DFT results

surface obtained from bare a-HfO$_{2}$ by exchanging 0.8 O per nm² for 2 F apiece, 1.20 nm² supercell by rev-vdW-DF2//r²SCAN+rVV10 (remark: one patch of a glass that a learned potential made) -> shift of the vacuum level from the unmodified surface (against the potential deep in the slab) 0.28 eV
initially bare Ge(100), with buckled dimers (p(2×2)), after adsorbing 3.1 HBr per nm², 1.28 nm² cell by rev-vdW-DF2//r²SCAN+rVV10 (remark: r2SCAN+rVV10 missed its lab check on level shifts) -> shift of the vacuum level from the unmodified surface (against the potential deep in the slab) 0.79 eV
initially bare AlN(10-10), after adsorbing 3.2 HCl per nm², 0.93 nm² cell by r²SCAN+rVV10 -> shift of the vacuum level from the unmodified surface (against the potential deep in the slab) 1.38 eV
α-quartz SiO$_{2}$(0001) with a geminal silanol density of 9.7 nm⁻², after 0.7 nm⁻² of surface OH was swapped for F, 1.44 nm² supercell by HSE06//r²SCAN+rVV10 -> shift of the vacuum level from the unmodified surface (against the potential deep in the slab) 0.01 eV
hydroxylated α-Al$_{2}$O$_{3}$(0001) with 15.3 bridge-bonded OH per nm², in which 5.1 OH per nm² have been substituted by F, 1.37 nm² supercell by HSE06//r²SCAN+rVV10 -> shift of the vacuum level from the unmodified surface (against the potential deep in the slab) 1.20 eV
initially clean GaN(10-10) with 4.1 nm⁻² of N replaced, each by 3 Cl, 0.99 nm² supercell by r²SCAN+rVV10 (remark: a rebuilt layer, which a real surface needn't reach) -> shift of the vacuum level from the unmodified surface (against the potential deep in the slab) 1.57 eV
restructured bare (010)-oriented beta-Ga$_{2}$O$_{3}$ surface after exchanging 2.9 × 10¹⁴ O atoms/cm² for 2 Cl apiece, 1.37 nm² supercell by HSE06//r²SCAN+rVV10 (remark: a rebuilt layer, which a real surface needn't reach) -> shift of the vacuum level from the unmodified surface (against the potential deep in the slab) -0.29 eV
Si(110), each top Si atom capped by one H, after adsorption of 3.2 H nm⁻², 1.25 nm² supercell by HSE06//r²SCAN+rVV10 (remark: a rebuilt layer, which a real surface needn't reach; r2SCAN+rVV10 missed its lab check on level shifts) -> shift of the vacuum level from the unmodified surface (against the potential deep in the slab) 0.05 eV
initially bare (110) surface of rutile SnO$_{2}$ after exchanging 0.8 oxygen atoms per square nanometer for 2 chlorine atoms apiece, 1.29 nm² supercell by rev-vdW-DF2//r²SCAN+rVV10 (remark: sensitive to the slab's thickness) -> shift of the vacuum level from the unmodified surface (against the potential deep in the slab) 0.16 eV
hydroxylated anatase TiO$_{2}$(001) with 4.7 × 10¹⁴ terminal OH cm⁻² and 6.2 × 10¹⁴ adsorbed HF cm⁻², 1.28 nm² supercell by RPBE//r²SCAN+rVV10 (remark: a rebuilt layer, which a real surface needn't reach) -> shift of the vacuum level from the unmodified surface (against the potential deep in the slab) -0.43 eV
fluorinated (0001) face of wurtzite-structure ZnO bearing 5.6 fluorine bridges per square nanometer, plus 2 fluorine atoms in place of each of 1.8 oxygen atoms per square nanometer, 1.08 nm² supercell by rev-vdW-DF2//r²SCAN+rVV10 (remark: a rebuilt layer, which a real surface needn't reach; the polar slab has an unscreened field) -> shift of the vacuum level from the unmodified surface (against the potential deep in the slab) 0.31 eV
β-Si3N4(0001) with 6.0 NH2 and 6.0 NH per nm², after replacing 4.0 NH2 per nm² by F, 1.50 nm² cell by RPBE//r²SCAN+rVV10 -> shift of the vacuum level from the unmodified surface (against the potential deep in the slab) 1.19 eV